DFT results

crystal; space group; case; functional; remark; result
hydroxylated monoclinic ZrO2(-111) facet bearing 4.5 bridging OH groups per square nanometer; -; "tetrakis(dimethylamido)hafnium adsorbed on a full inhibitor layer of ethanol (bound by EtOH + OH* → C2H5O* + H2O; 4.5 per nm²), less one molecule per cell,, slab cell with a surface area of 1.33 nm²"; HSE06-D3(BJ)//r2SCAN+rVV10; "not checked against measurements; includes a rearrangement of the surface"; molecular adsorption energy (negative if bound) -1.26 eV
amorphous Si3N4 with 4.3 NH2 and 4.3 NH per 100 Å² of surface; -; "tricarbonyl(2,3-dimethylbutadiene)ruthenium adsorbed on a full inhibitor layer of acetylacetone (enol) (bound by Hacac + NH2* → C5H7O2* + NH3; 3.4 per nm²), less one molecule per cell,, A = 1.16 nm², P = 10 Pa"; transition-state theory on optB88-vdW//r2SCAN+rVV10; "not checked against measurements; one patch of a glass that a learned potential made; the slab has a lower form; with estimated vibrations"; log10 of the equilibrium fractional coverage by the intact molecule, ignoring reactions (250 °C) -5.0
bilayer of a-Al2O3 on top of a-InGaZnO4; -; "In atom (bonded to 6 O at 2.09 to 2.37 Å; 4.6 Å into the amorphous InGaZnO4 from the interface) in a stack"; HSE06 ΔSCF; "atoms' shifts narrowly missed their lab check; one small model of the interface"; core-level In 3d binding-energy shift (relative to the mean line inside the amorphous InGaZnO4) 0.24 eV
gas-phase reaction TiCp2(NH2)2 → TiCp2(NH2) + NH2; -; -; PBE0-D3(BJ); -; "Ti-N distance to the leaving ligand in the reactant 1.958 Å; total Wiberg-Mayer bond order to the leaving ligand 0.95; relaxed force constant of the bond that breaks 188 N/m; Bader charge on the leaving ligand in the reactant -0.56 e; electronic dissociation energy to unrelaxed fragments 291 kJ/mol"
interstitial H in amorphous In-Ga-Zn oxide (In:Ga:Zn = 2:3:1); -; mean over sites; HSE06; "a learned potential made the glass; not checked against measurements; in r2SCAN it would probably ionise first at some sites"; lowest single-hop barrier (charge -1, H moves among the metals) 0.93 eV
reaction Ir(EtCp)(chd)* → Ir(cyclo[C(CHCH3)CHCHCHCH])(chd)* + H* on Ir(111); -; chd: 1,3-cyclohexadiene; r2SCAN+rVV10//rev-vdW-DF2; this method puts whole depositions too far uphill; reaction energy (each species adsorbed separately) -3.33 eV
gas-phase ion-pair formation e⁻ + GeMe3(iPr) → GeMe3⁻ + iPr⁺ + e⁻; -; -; r2SCAN-D4//ωB97X-D3(BJ); not checked against measurements; thermochemical threshold energy at 0 K 9.11 eV
amorphous In-Ga-O with In:Ga = 3:1; -; "In atom (neighbours O at 2.12, 2.12, 2.14, 2.16, 2.29 and 2.36 Å; nearest metal Ga at 3.05 Å; 3.98 Å from the defect) at an O vacancy (charge +2; the missing O was bonded to 2 In and 2 Ga; nearest metals In at 2.2 Å, Ga at 2.4 Å, In at 2.5 Å, Ga at 2.6 Å and Ga at 3.4 Å)"; LAK ΔSCF on r2SCAN geometries; "not checked against measurements; a learned potential made the glass; includes a lasting rearrangement of the glass; without the cell's charged background, about 0.2 eV higher per unit of positive charge"; core-level In 3d binding-energy shift (relative to its element's mean in the defect-free film) -0.06 eV
GaAs (F-43m) at a substitutional S doping level of 6.9×10²⁰ cm⁻³ (As-site dopant fraction x = 3.12%); -; non-SOC calculation, ordered array of neutral impurities, host at its undoped r2SCAN lattice constants; LAK on r2SCAN geometries; not checked against measurements; number of free electrons per dopant 1
the gas-phase reaction Sc(OtBu)3 + NH3 → Sc(NH2)(OtBu)2 + tBuOH; -; -; ωB97M(2)//PBE0-D3(BJ); "not checked against measurements; the saddle lies below the separated products; the reactants first form a complex; the barrier from the reactants' complex may be much higher"; activation enthalpy at 298 K (one step, from separated reactants) -29.9 kJ/mol
GaAl7N8; Cm, No. 8; Pt on the Al site, ordered alloy, Wyckoff position 2a, coordinated by 4 N at an average distance of 1.90 Å, chemical potentials referenced to the elemental phases; rev-vdW-DF2 with HSE06 band edges; not checked against measurements; "formation energy with Fermi level in mid gap 7.76 eV; most stable charge with Fermi level in mid gap 0.00 e"
loss of O⁻ from gaseous SiF3O⁻ to give SiF3; -; -; ωB97M-V//ωB97X-D3(BJ); not checked against measurements; dissociation energy at 0 K 7.95 eV
Hf(NH2)(HI)I2(ads) on HfN(100) with Hf/N termination; -; -; RPBE//rev-vdW-DF2; "the same calculation in rev-vdW-DF2 missed its lab check; the program warned about an electronic state"; formation energy (against Hf(s), HI(g), NH3(g) and H2(g)) -4.93 eV
gas-phase dissociation WCl5(OMe2) → WCl5 + Me2O; -; -; ωB97M-V//ωB97X-D3(BJ); not checked against measurements; bond dissociation energy at 0 K 0.85 eV
acetic acid adsorbed on hydroxylated bixbyite Y2O3(111), with 3.1 bridging OH per nm²; -; molecularly adsorbed at 0.52 per nm²; r2SCAN+rVV10; at best metastable, as a reacted form is lower in r2SCAN+rVV10; "deformation energy of the surface 0.87 eV; deformation energy of the adsorbate 2.46 eV; interaction energy of the deformed adsorbate and surface -4.83 eV; nonlocal dispersion term of the adsorption energy -0.30 eV"
hcp Ru asymmetric 22° GB (10 -9 -1 7)/(5 -11 6 7) with interstitial C; -; site ranked 53 of 101 by stability with a machine-learned interatomic potential (1 = most stable), 0.84 solute atoms/nm²; GGA-PBEsol; not checked against measurements; segregation energy from its most stable site in bulk Ru (negative if bound) -0.75 eV
α-cristobalite SiO2(101) with 4.9 single silanols per nm²; -; "C atom (in C6H16HfN2; bonded to 2 H, N and C; one of 2 alike) of the adsorbed product of the step O-Hf(NEtMe)3* + H → O-Hf(NEtMe)2* + HNEtMe (earlier: Hf(NEtMe)4 binds at O-H and loses NEtMe as HNEtMe), coverage 0.61 per nm²"; HSE06 ΔSCF on r2SCAN+rVV10 geometries; "its lab check passed, but had no case like this; the product may have lower forms"; core-level C 1s binding energy (from the vacuum level of the adsorbate-free surface, calibrated to one measured line) 290.87 eV
formation of adsorbed Cp and H from adsorbed cyclopentadiene on the Al3Ta(110) slab terminated by aluminum; -; -; harmonic transition-state theory on optB88-vdW//rev-vdW-DF2; the same calculation in rev-vdW-DF2 missed its lab check on barriers; "log10 of the forward rate constant in s⁻¹ (200 °C) 7.9; log10 of the forward rate constant in s⁻¹ (300 °C) 9.0; log10 of the forward rate constant in s⁻¹ (400 °C) 9.7; log10 of the reaction probability per collision from the gas (300 °C) -0.6"
gas-phase reaction PtBr4 → PtBr3 + Br; -; -; ωB97M-V//PBE0-D3(BJ); "not checked against measurements; the functionals disagree widely; a ground state's spin is unsure"; "bond dissociation enthalpy at 298 K 122.3 kJ/mol; Gibbs energy of reaction at 298 K and 1 bar 80 kJ/mol; Gibbs energy of reaction at 500 K and 1 bar 51 kJ/mol; Gibbs energy of reaction at 700 K and 1 bar 22 kJ/mol"
gaseous CH3CH2CH2N(CH3)CH3; -; 10 Pa in 100 Pa of N2; unimolecular rate theory on CCSD(T)//PBE0-D3(BJ); the same calculation in ωB97M-V missed its lab check on main-group rates; "log10 of an upper bound on the total one-step unimolecular decomposition rate in s⁻¹ (100 °C) -25.2; log10 of an upper bound on the total one-step unimolecular decomposition rate in s⁻¹ (200 °C) -15.5; log10 of an upper bound on the total one-step unimolecular decomposition rate in s⁻¹ (300 °C) -9.2; log10 of an upper bound on the total one-step unimolecular decomposition rate in s⁻¹ (400 °C) -4.7; temperature at which an upper bound on the total one-step unimolecular decomposition rate reaches 0.01 s⁻¹ 480 °C"
[CeF6]³⁻(aq); -; octahedral, one unpaired electron; B3LYP-D4/C-PCM with 12 explicit outer waters; -; "mean bond length from Ce to F 2.349 Å; number of hydrogen bonds donated to the outer waters 0.00; number of hydrogen bonds accepted from the outer waters 11"
MoOCl4 adsorbed on OH-terminated amorphous HfO2 (6.7 OH nm⁻²); -; molecularly adsorbed at 0.84 per nm²; RPBE-D3//r2SCAN+rVV10; "not checked against measurements; one small patch, and a learned potential made the glass; at best metastable, as a reacted form is lower in r2SCAN+rVV10; a bond of the surface opens"; adsorption energy (negative if bound) -1.57 eV
bare α-Al2O3 (0001) substrate; -; "C atom (bonded to 2 H, C and Zn, and to Al of the surface; C-C 1.54 Å, C-Zn 2.02 Å, C-surface Al 2.31 Å) of intact adsorbed ZnEt2, θ = 0.73 nm⁻²"; r2SCAN+rVV10; at best metastable, as a reacted form is lower; "shortest bond length C-H 1.10 Å; longest bond length C-H 1.12 Å; height above the adsorbate-free surface's top heavy atom 2.5 Å"
amorphous TiO2 with 4.1 OH per nm²; -; "reaction O-[C3H9Si]* + Ru(EtCp)2 → O-Ru(EtCp)* + [C3H9Si]EtCp (Ru(EtCp)2 = bis(ethylcyclopentadienyl)ruthenium) at a full inhibitor layer of (dimethylamino)trimethylsilane (bound by SiMe3(NMe2) + H* → SiC3H9* + C2H7N; 3.4 per nm²), less one molecule per cell,, 1.46 nm² cell"; optB88-vdW//r2SCAN+rVV10; "not checked against measurements; one patch of a glass that a learned potential made"; "transition-state energy (relative to the separated reactants) 2.94 eV; activation barrier (from the adsorbed state) 4.15 eV; reaction energy (from the separated reactants to the adsorbed products) 1.90 eV; reaction energy (from the separated reactants to the separated products) 2.56 eV"
hydrogen-passivated silicon (110) surface; -; "reaction PH3(g) + H* → PH2* + H2(g) (exchange with a surface group; the two bonds swap partners) at a surface Si atom, lateral cell area of 1.25 nm²"; r2SCAN+rVV10; -; "P-Si distance at the transition state (a bond that the reaction forms) 2.49 Å; H-H distance at the transition state (a bond that the reaction forms) 1.07 Å; P-H distance at the transition state (a bond that the reaction breaks) 1.61 Å; Si-H distance at the transition state (a bond that the reaction breaks) 1.78 Å; lower bound on the transition state's imaginary frequency 1316 cm-1"
MgO; -; Mn on the Mg site, charge state +2, 3 unpaired electrons, free-carrier scattering neglected, defect concentration 1 × 10²⁰ cm⁻³; HSE06 (partly with r2SCAN force constants) + T-matrix and Boltzmann transport; "the same calculation in r2SCAN missed its lab check on dopants that give free carriers; the defect's scattering is probably a little low; leaves out scattering by the defect's spin or reorientation"; "lattice thermal conductivity at 300 K (free paths limited by boundaries to 20 nm) 17.0 W/(m K); lattice thermal conductivity at 300 K (free paths limited by boundaries to 100 nm) 27.0 W/(m K); lattice thermal conductivity at 300 K (free paths limited by boundaries to 1000 nm) 36.7 W/(m K)"
a bilayer of α-In2Se3 (fourfold side down) on α-In2Se3 (fourfold side up) in AcBbA BcCaB stacking; -; under a vertical pressure of 0.5 GPa, sites lettered from the bottom, anions in capitals; LDA; "not checked against measurements; a layer's own planes slip at some shifts, so it may keep its form only by symmetry"; "valence band maximum relative to the vacuum above -6.489 eV; conduction band minimum relative to the vacuum above -6.012 eV"
4H-SiC(0001), with one H on each top Si atom, after adsorbing 8.1 H per nm²; -; removal of one surface atom as CH4(g), 0.98 nm² cell; r2SCAN+rVV10; "not checked against measurements; a rebuilt layer, which a real surface needn't reach; an upper bound; on the hexagonally stacked one of this polytype's two terraces"; removal energy (at the easiest site found, with any ligands taken from the surface) 3.08 eV
Si3≡Si• dangling bond near the Al2O3/Si(001) interface; -; 0.5 Å into the Si from interface 2, the lower (001) face of Si against Al2O3, total charge 0, reaction: Si• + HF → Si-F + H; HISS; "one path at one site in one model; the released atom ends up bonded, not free; an end point may not be fully relaxed; more than one step, with one saddle converged; not checked against measurements"; energy of the transition state relative to the neutral dangling bond alone and HF in the gas 0.35 eV
CH3N(CH)CCH(ads) on CoAl(110) with Al/Co termination; -; -; rev-vdW-DF2; this method missed its lab check; formation energy (against CH4(g), NH3(g) and H2(g)) 4.29 eV
amorphous In-Ga-Zn-O (In:Ga:Zn = 3:1:1); -; "O atom (bonded to 1 In and 3 Zn; 2.49 Å from the defect) at interstitial H (charge -1; as H on metal; nearest metals Zn at 1.7 Å, In at 1.9 Å, Zn at 2.3 Å, In at 2.7 Å and In at 3.3 Å)"; r²SCAN; "such values missed their lab check; a learned potential made the glass; usually not the lowest form at this charge; includes a lasting rearrangement of the glass"; "quadrupole coupling C_Q of ¹⁷O -1.60 MHz; field-gradient asymmetry η 0.49"
one layer of InSe placed on one layer of In2Se3 in its polar α phase; -; 1×1 InSe on the tetrahedral side of a 1×1 polar layer strained to match, P toward InSe; rev-vdW-DF2; not checked against measurements; "valence band maximum relative to the vacuum above -5.285 eV; conduction band minimum relative to the vacuum above -4.869 eV"